Calculated properties

- TaMoSe4 (Pm, monoclinic), two-dimensional crystal, 3 layers: r²SCAN+D3(BJ)-ATM+SOC WF 5.62 eV
- TaNb2, (001)-oriented film, about 10 Å thick, with Ni for the outermost Nb: r²SCAN WF 4.65 eV
- BaCo2N2(1 0 1) slab (I4/mcm, tetragonal), 10.0 Å film: LDA WF 3.57 eV
- ScIn3AlN5(1 0 0) slab (Imm2, orthorhombic), 5.1 Å film: LDA (remark: doubtful: the cell's symmetry or starting geometry may have kept it from a lower structure) WF 4.58 eV
- Ta2WGe6 (C222), (001) surface, 20.1 Å film: HSE06 WF 4.33 eV
- Ba2Au5Ga, (100)-oriented film, about 10 Å thick (on the ordered crystal's own axes): HSE06 (remark: doubtful: this k-mesh is coarse for a metal) WF 3.71 eV
- WCr2, (10-10) film, about 8 Å thick, with V for the outermost Cr: HSE06 WF 4.51 eV
- Hf3Ir2CuAl3(10-10) slab (P-62m, hexagonal), 18.6 Å film: GGA-PBEsol WF 4.20 eV
- V4AuSiC2(11-20) slab (P-6m2, hexagonal), 7.3 Å film: rMS-RPBEl WF 3.90 eV
- La3FeAu(0 1 0) slab (C2/m, monoclinic), 7.7 Å film: GGA-PBEsol WF 2.55 eV
- ScZr2Zn6 (P6/mmm), (10-10) surface, 12.8 Å film: r²SCAN+rVV10 WF 4.55 eV
- Mg3ZrAu2(1 1 0) slab (Pmc21, orthorhombic), 4.0 Å film: GGA-PBEsol WF 3.66 eV